orthorhombic LaZn<sub>2</sub> (Imma), at 6 GPa by DFT-PBE => DOS near E<sub>F</sub> (about ±0.2 eV) 0.641 states/eV per atom
monoclinic CdZnW<sub>2</sub>O<sub>8</sub> (P2), +3% biaxial strain in the (100) plane by DFT-PBEsol => maximum first-shell bond length around oxygen 2.421 angstrom, perpendicular strain ε<sub>⊥</sub> along the (100) normal -2.993 %